Crystal	System	Method	Remark	Electron affinity (EA) [eV]
NpO₅Se	nanosheet	PBEsol+U+D3(BJ)	-	4.72
BiGeS₄Sb	nanosheet	HSE06@PBE	-	4.85
tungsten molybdenum sulfide WMo₂S₆	nanosheet, ε_biax = +3% in plane	r²SCAN	-	4.89
As₅P	nanosheet	r²SCAN	doubtful: it relaxed to a cell whose proportions differ from the given one's by over 8%	3.79
BiTeCl	sheet	HSE	doubtful	3.99
TiCl3	sheet	r2SCAN+rVV10	-	5.16
tin(II) selenide (SnSe)	nanosheet, ε_biax = +1.5% in plane	DFT-LDA	-	3.83
MoSSe	nanosheet	DFT-LDA	doubtful	4.51
tin(IV) sulfide (SnS₂)	nanosheet	rSCAN	-	5.21
chromium(III) oxide chloride (CrOCl)	nanosheet, uniaxial strain of +0.5% in the sheet plane, transverse to the shortest primitive vector	HSE	-	4.29
indium(II) selenide (InSe)	nanosheet	DFT-LDA	-	4.50
HfSSe	nanosheet	r2SCAN+rVV10	doubtful	5.60
tin molybdenum sulfide SnMoS₄	nanosheet, ε_biax = +3.2% in plane	optPBE-vdW	-	6.03
B₃GaN₂P₂	nanosheet, uniaxial strain of +1% in the sheet plane, transverse to the shortest primitive vector	DFT-LDA	doubtful	3.84
antimony(III) sulfide (Sb₂S₃)	nanosheet, uniaxial Δa/a0 = +0.8%, with a the shortest lattice vector	DFT-LDA	-	4.48
SnGeS3	sheet	r²SCAN	-	3.58